Simulation summary

Within TASK, Zn substituting for Al near the a-Al2O3/a-In3GaZn2O8 interface (z = 2.3 Å into a-Al2O3 (z = 0 at interface 2), bonding neighbors: 4 O) (remark: one site in one model; shallow levels aren't counted) is found to have a stable defect charge from VBM to CBM of amorphous In3GaZn2O8 of -1 e.